WRu5Si4 (P4/mmm)
functional: r2SCAN meta-GGA
density: 10.41 g/cm³
energy above competing phases: 2 meV/atom
cohesive energy: 6.36 eV/atom
states at Fermi level: 0.25 per eV per atom

monoclinic MnNi3Ga(110) (C2/c, monoclinic)
functional: r2SCAN meta-GGA
surface energy: 2.00 J/m²

orthorhombic ZrCr2(111) (Cmcm, orthorhombic)
functional: r2SCAN meta-GGA
surface energy: 1.99 J/m²

hexagonal Zr5Ru19P12 (P-62m, hexagonal)
functional: r2SCAN meta-GGA
formation energy: -0.89 eV per atom

hexagonal Mg2Cr3O8 (P6_3mc, hexagonal)
functional: HSE06 hybrid DFT
remark: the magnetic order is undecided
largest atomic moment: 1.74 μB
magnetisation: 0.52 T
lead of parallel spins over the best other order: 0.0 meV per magnetic atom

cubic Ta6Co16Ge7 (Fm-3m, cubic)
functional: r²SCAN+DMFT at 600 K with a fixed double counting
magnetic ions' share of the states at the poorer edge of the gap by DMFT, taken as 0 if there is no gap or a wide band sets it: 0.00 %
mean lasting moment of the Co atoms by DMFT: 0.19 μB

monoclinic TeSe2 (C2, monoclinic)
functional: r²SCAN+rVV10
calculated band gap: 0.76 eV

PbAl2O(BO3)2 (R32)
functional: r2SCAN meta-GGA
formation energy: -2.67 eV per atom

Ag2GeTeO6 (R3), (0001) surface
functional: r2SCAN meta-GGA
surface energy: 0.45 J/m²

orthorhombic Na2SiP2(010) (Ibam, orthorhombic)
functional: r²SCAN+rVV10
ionization energy: 3.53 eV

tetragonal HfVSi (I4/mmm, tetragonal)
functional: r2SCAN meta-GGA
remark: the magnetic order is undecided
largest atomic moment: 0.64 μB
magnetisation: 0.00 T
size of the spin polarisation at Fermi level: 0.00 %
lead of parallel spins over the best other order: -3 meV per magnetic atom

orthorhombic ZnSnSbP(121) (I2_12_12_1, orthorhombic)
functional: r²SCAN+rVV10
surface energy: 0.68 J/m²

triclinic CeHf7O16 (P1, triclinic)
functional: r2SCAN meta-GGA
shear modulus: 104.8 GPa
Young's modulus: 270 GPa

tetragonal Li2InAlSe4 (I-4, tetragonal)
functional: the RPA on formation and cohesion (on r²SCAN's orbitals)
cohesive energy by the RPA: 3.43 eV per atom

cadmium germanium diphosphide chalcopyrite(110)
functional: r2SCAN meta-GGA
ionization energy: 5.60 eV

alpha-Ga4GeO8 (C2/m, monoclinic)
functional: the RPA on formation and cohesion (on r²SCAN's orbitals)
cohesive energy by the RPA: 4.73 eV per atom
formation energy by the RPA: -2.08 eV per atom